Calculated properties

gaseous InCl2(OSiMe3)⁺, doublet, cation of: dichloro(trimethylsiloxo)indium
functional: ωB97X-D3(BJ)
minimum In–Cl distance between central atom and ligand: 2.244 Å
maximum centre-to-ligand In–Cl distance: 2.274 Å
indium–oxygen distance: 2.012 Å
chlorine–indium–chlorine angle: 137 degrees
smallest angle between In–Cl and In–O bonds at the same In atom: 106 degrees
θ_max(Cl–In–O): 117 degrees

gaseous InCl3(OMe2)⁺, doublet, cation of: trichloro(dimethyl ether)indium
functional: ωB97X-D3(BJ)
minimum In–Cl distance between central atom and ligand: 2.244 Å
maximum centre-to-ligand In–Cl distance: 2.393 Å
indium–oxygen distance: 2.127 Å
Cl-In-Cl bond angle (min.): 68 degrees
θ_max(Cl–In–Cl): 134 degrees
smallest angle between In–Cl and In–O bonds at the same In atom: 102 degrees

gaseous InCl2(NHtBu)⁻, doublet, anion of: (tert-butylamido)dichloroindium
functional: ωB97X-D3(BJ)
minimum In–Cl distance between central atom and ligand: 2.457 Å
maximum centre-to-ligand In–Cl distance: 2.475 Å
indium–nitrogen distance: 2.096 Å
chlorine–indium–chlorine angle: 108 degrees
smallest angle between In–Cl and In–N bonds at the same In atom: 101 degrees
θ_max(Cl–In–N): 111 degrees

gaseous InCl3(OH2)
functional: PBE0-D3(BJ)
shortest centre–ligand In–Cl bond length: 2.304 Å
max. In-Cl bond length (central atom to ligand): 2.326 Å
d_In-O (central atom-ligand bond): 2.297 Å
IAO net atomic charge on the central indium atom: 1.01 e
QTAIM atomic charge q(In) at the central atom: 1.70 e

gaseous InCl3(OH2)⁻, doublet, in loosely held pieces, anion of: aquatrichloroindium
functional: ωB97X-D3(BJ)
shortest In–Cl interatomic distance: 2.417 Å
indium–oxygen distance: 3.937 Å

gaseous InCl2(OSiMe3)
functional: PBE0-D3(BJ)
shortest centre–ligand In–Cl bond length: 2.294 Å
max. In-Cl bond length (central atom to ligand): 2.309 Å
d_In-O (central atom-ligand bond): 1.945 Å
IAO net atomic charge on the central indium atom: 1.15 e
QTAIM atomic charge q(In) at the central atom: 1.72 e

gaseous InCl2(OMe), name: dichloro(methoxo)indium
functional: ωB97X-D3(BJ)
minimum In–Cl distance between central atom and ligand: 2.283 Å
maximum centre-to-ligand In–Cl distance: 2.298 Å
indium–oxygen distance: 1.951 Å
chlorine–indium–chlorine angle: 121 degrees
smallest angle between In–Cl and In–O bonds at the same In atom: 118 degrees
θ_max(Cl–In–O): 121 degrees

gaseous InCl2(OSiH3), name: dichloro(siloxo)indium
functional: ωB97X-D3(BJ)
minimum In–Cl distance between central atom and ligand: 2.279 Å
maximum centre-to-ligand In–Cl distance: 2.289 Å
indium–oxygen distance: 1.949 Å
chlorine–indium–chlorine angle: 122 degrees
smallest angle between In–Cl and In–O bonds at the same In atom: 118 degrees
θ_max(Cl–In–O): 120 degrees